DFT results

Task: estimate the LAK on r²SCAN geometries result for an O atom (bonded to 1 In, 1 Ga and 2 Zn; 3.38 Å from the defect) at an O vacancy (charge +2; the missing O was bonded to 1 Ga and 2 Zn; nearest metals Ga at 2.5 Å, Zn at 2.8 Å, Zn at 2.9 Å, In at 3.0 Å and Ga at 3.7 Å) in amorphous InGaZnO4 of low density (4.75 g/cm³) (remark: such values missed their lab check; a learned potential made the glass).
Answer: quadrupole coupling C_Q of ¹⁷O 1.80 MHz